First-principles data

Within HSE, substitutional carbon on the oxygen site complexed with substitutional phosphorus on the silicon site in quartz (SiO2) (P3221) (energetically preferred configuration in each charge state) (remark: not checked against measurements) is found to have a (1+/0) charge transition level above the VBM of 3.24 eV, a d(ET − EV)/dp, +1/0 level of 0 meV/GPa and a pressure derivative of the (+1/0) level depth below the conduction-band minimum of 105 meV/GPa. Substitutional fluorine on the oxygen site complexed with a vacancy on the gallium sublattice in beta-Ga2O3 (C2/m) (mean bond lengths 1.84 Å to the 4 O neighbours of the Ga site and 1.91 Å to the 3 Ga neighbours of the O site, net magnetization 1 μB at charge -1 and 0 μB at charge -2, metastable configuration of charge -1) was studied in r²SCAN (remark: this method missed its lab check), where its (1-/2-) charge transition level above the VBM equals 0.78 eV and its (1-/2-) charge transition level below the CBM equals 2.24 eV.